A pair made of Nb replacing Zr and F at an interstitial site in monoclinic zirconium(IV) oxide (charge +1, spin 1/2, about C1 symmetry, nucleus: Zr with 7 O at 2.05 to 2.28 Å, 3.03 Å from the atom with the most spin) was studied in PBEsol on HSE06 geometries (remark: a lower, rearranged state exists; the isotropic part is numerically unsure by about 3 MHz; the isotropic part lacks core polarization), where its isotropic ⁹¹Zr HFCC equals 2.45 MHz.